Simulation summary

PBEsol gives Cd2MgTe3 (space group P3m1, #156) a direction-averaged hole mass mh (harmonic mean) of 0.217 m0.
WC gives AuIn4Ni2 (space group R-3m, #166) a DOS within ~0.2 eV of EF of 0.487 states/eV per atom.
PBEsol predicts that Au2Cs2HfSe4 (space group C222, #21) (keeping the Cs2Ag2HfSe4 lattice) has a transverse sound velocity vt of the polycrystalline aggregate of 1.446 km s⁻¹ and a Debye characteristic temperature from elastic data of 153.1 K.
PBEsol predicts that AgTlCoCl4 (space group I-4) (spins 120° spiral) has a total magnetic moment per atom of 0.0 Bohr magnetons per atom.
rSCAN predicts that SrCaAu2Ga2 (space group P-3m1) (-3% uniaxial strain along [0001], other dimensions held) (remark: doubtful: the k-mesh, or the interpolation on it, may be too coarse) has a DOS within ~0.2 eV of EF of 0.522 states/eV per atom.
HSE06 gives B2 AlTi (remark: doubtful: the cell is unstable against strain in DFT) a G_VRH of 28.09 GPa, a modulus of elasticity (Hill average) of 78.31 GPa, an elastic stiffness constant C11 of 124.9 GPa, an elastic stiffness constant C12 of 122.5 GPa, an elastic stiffness constant C44 of 87.91 GPa and a VRH Poisson's ratio of 0.394. In experiments on AlTi (P4/mmm), the Young's modulus is 176 GPa (polycrystal, 298 K, stoichiometric binary). In experiments on AlTi (γ, P4/mmm), the shear modulus is 75.7 GPa (298 K) and the Poisson's ratio is 0.238.
HSE06 predicts that CdCl2H8N4 (space group C2/m, #12) has an average volume per atom of 11 Å³ per atom.
r2SCAN predicts that Ge6Hf4Pt7 (space group Im-3m, #229) (P = 2.5 GPa) has an average volume per atom of 16 Å³ per atom.
PET-OMat-S (machine-learned potential) predicts that IrMoTaV (space group F-43m, #216) has a vL (polycrystal) of 5.098 km s⁻¹, a transverse sound velocity vt of the polycrystalline aggregate of 2.587 km s⁻¹ and a Debye characteristic temperature from elastic data of 347.1 K.
rev-vdW-DF2 gives Ti2SnPtS8 (space group P3m1) (-0.8% biaxial strain in the (0001) plane) an average volume per atom of 20 Å³ per atom.
optPBE-vdW predicts that Hf2NbGa (space group Cmcm) has a DOS within ~0.2 eV of EF of 0.839 states/eV per atom.
CHGNet 0.3.0 (machine-learned potential) predicts that hexagonal-diamond Ge has a compression modulus of 52 GPa. Measurements on Ge (Fd-3m) find a bulk modulus of 75.8 GPa.